A H substitutional on O in zircon-type O4SiZr was studied in DD-RSH-CAM (remark: this charge state isn't settled), where its H–Si nearest-neighbour bond length for charge -3 equals 1.81 Å and its off-center distance of the H dopant, charge state -3 equals 1.07 Å. Within DFT-HSE06, an oxygen divacancy in quartz (O2Si) [P3221, no. 154] (charge +1, spin 1/2, about C1 symmetry, nucleus: O with 2 Si at 1.61 to 1.64 Å, 1.64 Å from the atom with the most spin, the lower in isotropic coupling's size of 2 such) (remark: this charge is never the stable one) is found to have a p contribution to the site's PAW-sphere spin magnetisation of 0.047 electrons. cyclo[CH2CH2CH2CH2CH2] adsorbed on Si-terminated PtSi(011) (axes b < a < c) was studied in detailed balance with unit sticking on optB88-vdW//rev-vdW-DF2 (remark: the same calculation in rev-vdW-DF2 missed its lab check on binding energies), where its log10 k_des (s⁻¹) at 200 °C equals 10.5, its log10 k_des (s⁻¹) at 300 °C equals 11.4 and its log10 k_des (s⁻¹) at 400 °C equals 11.9. A surface Ir atom (bonded to 9 Ir, and to Cl of the adsorbate; 1.2 Å below the adsorbate-free surface's top heavy atom; one of 3 alike) beside reacted SiMeCl3 (split into CH3Cl2Si (on Ir and O) and Cl (on Ir)) on (2×2)-O_fcc/Ir(111) at θ_O = 0.25 (adsorbed at an areal density of 0.98/nm²) was studied in r2SCAN+rVV10 (remark: other products may be lower), where its smallest bond length d(Ir–Ir) equals 2.67 Å, its Ir-Ir bond length (max) equals 2.75 Å and its interatomic distance of the Ir-Cl bond (substrate to adsorbate) equals 2.48 Å. SiH4 on Mo(110) with 4.5 preadsorbed N(CH3)2 per nm² (A = 1.12 nm²) was studied in rev-vdW-DF2 (remark: this method missed its lab check on clean surfaces; the layer rearranges into a higher form than its reference, and a lower one may exist; an adsorbed state may be short-lived; it may split as it lands), where its adsorbate binding energy (negative = attractive) equals -1.00 eV and its change in adsorption energy relative to the clean surface (positive = weaker binding) equals 1.45 eV. An O atom (bonded to 1 In, 1 Ga and 1 Zn; 3.17 Å from the defect) at an O vacancy holding one H (charge +1; as H on metal; the missing O was bonded to 2 In and 1 Ga; nearest metals Ga at 1.7 Å, In at 2.0 Å, In at 2.4 Å, Ga at 3.3 Å and Zn at 3.8 Å) in amorphous InGaZnO4 with a low mass density of 4.75 g cm⁻³ was studied in DFT-r2SCAN (remark: not checked against measurements; a learned potential made the glass; without the cell's charged background, about 0.2 eV higher per unit of positive charge; with the core hole its sign may differ), where its initial-state O 1s binding energy relative to the average for oxygen in the defect-free film equals 0.61 eV and its initial-state contribution to the O 1s binding energy shift, referenced to the same atom with no defect present equals 0.37 eV. the reaction Al(EtCp)(CH3)* → Al(EtCp)* + CH3* on Al-terminated RuAl(100) was studied in rev-vdW-DF2 (remark: this method puts whole depositions too far uphill), where its reaction energy for separately adsorbed reactants and products equals 0.50 eV. Within r2SCAN with HSE06 band edges, Ru on La's site in hexagonal La2O3 [P-3m1] (remark: less sure for a partly filled d or f shell; r2SCAN misplaces the host's 4f levels; the host's gap may be too narrow) is found to have a (+3/+2) CTL above the VBM of 0.87 eV, a (+3/+2) CTL below the CBM of 4.41 eV, a (+2/0) CTL above the VBM of 2.20 eV, a (+2/0) CTL below the CBM of 3.08 eV, a (0/-1) CTL above the VBM of 3.14 eV and a (0/-1) CTL below the CBM of 2.14 eV.